First-principles data

compound  symmetry  system  method  remark  result
Co-site Ti at the Σ11 symmetric tilt grain boundary with (113) boundary plane and [1-10] tilt axis in fluorite CoSi₂  -  one segregated atom for every 0.94 nm² of boundary  r2SCAN  not checked against measurements; the host has moments that may be an artifact; the fracture surfaces are metastable  effect of solute on work of separation, per solute atom, Rice-Wang (positive = cohesion-enhancing, negative = embrittling), without solute rearrangement to other surface sites -0.67 eV; change in work of separation per unit area (solute left in its as-cleaved position) -0.11 J/m^2; ΔE_seg,surf vs substitutional site in bulk CoSi₂, as-cleaved solute position, negative if bound -2.00 eV
α-Al2O3  R-3c  C on O's site next to a vacancy of O, charge -1, spin 1/2, about C1 symmetry  r²SCAN on HSE06 geometries  -  combined contribution of all aluminum atoms to the net spin magnetisation 0.57 electrons; combined contribution of all carbon atoms to the net spin magnetisation 0.20 electrons; combined contribution of all oxygen atoms to the net spin magnetisation 0.23 electrons
atomic O adsorbed on α-cristobalite SiO2(101) with 4.9 single silanols per nm²  -  areal density of adsorbates: 0.61 nm⁻²  CCSD(T)-corrected RPA+rSE//r²SCAN+rVV10  not checked against measurements; at best metastable, as a reacted form is lower in r2SCAN+rVV10; a bond of the surface opens  binding energy to the surface (negative if bound) -1.04 eV
a-TiO₂ (4.1 OH/nm²)  -  reaction O-H* + MoOCl4 → O-MoOCl3* + HCl, 1.46 nm² periodic slab, gas held at 10 Pa  transition-state theory on HSE06-D3(BJ)//r²SCAN+rVV10  r2SCAN+rVV10 missed its lab check on sticking probabilities; a lower path may exist; one patch of a glass that a learned potential made; with estimated vibrations  Arrhenius activation energy for reaction from the adsorbed state (250 °C) 0.52 eV; log10 of the rate constant from the adsorbed state in s⁻¹ at 250 °C 7.6; log10(k_rev/s⁻¹) at 250 °C 6.1; decadic logarithm of the reaction probability per incident molecule at 250 °C 0.0
CH₃CH(CH₃)NCH₂ adsorbed on the Ni/Si termination of NiSi(111)  -  -  detailed balance with unit sticking on RPBE//rev-vdW-DF2  the same calculation in rev-vdW-DF2 missed its lab check on binding energies  log10 of the desorption rate constant in s⁻¹ at 200 °C 5.9; log10 of the desorption rate constant in s⁻¹ at 300 °C 8.1; log10 of the desorption rate constant in s⁻¹ at 400 °C 9.6
amorphous Si3N4 with 4.3 NH2 and 4.3 NH per nm², carrying the product of Mo(PhEt)2 → Mo(PhEt)* + PhEt  -  reaction Mo(PhEt)* + H2 → Mo(H2)* + PhEt (with further changes of bonds, with the co-reactant's H-H bond parted), 1.16 nm² periodic slab, gas held at 10 Pa  transition-state theory on rev-vdW-DF2//r²SCAN+rVV10  not checked against measurements; a lower path may exist; its edge-sharing tetrahedra may be unusually reactive; one patch of a glass that a learned potential made; other bonds change too; the precursor's own reaction is doubtful; the saddle covers only part of the step; the slab has a lower form  Arrhenius activation energy for reaction from the adsorbed state (250 °C) 1.52 eV; log10 of the rate constant from the adsorbed state in s⁻¹ at 250 °C -3.0; log10(k_rev/s⁻¹) at 250 °C 2.2; decadic logarithm of the reaction probability per incident molecule at 250 °C -16.0
reaction Ru(dmpd)* → Ru(CH3C(CH)CHC(CH2)CH3)* + H* on Ru(10-15)  -  dmpd: 2,4-dimethylpentadienyl  r²SCAN+rVV10//rev-vdW-DF2  this method puts whole depositions too far uphill  reaction energy with each species adsorbed separately -0.61 eV
silicon (Si)  -  Pt at an interstitial site (Ptᵢ), charge +1, spin 1/2, about C2h symmetry, nucleus: Si with 4 Si at 2.36 to 2.37 Å, 5.96 Å from the atom with the most spin, mean of 4 alike  PBEsol on HSE06 geometries  probably depends on the cell's size; the isotropic part lacks core polarization  isotropic hyperfine constant a(²⁹Si) -2.53 MHz; A_dip(²⁹Si) (A∥ = A_iso + 2A_dip) -1.70 MHz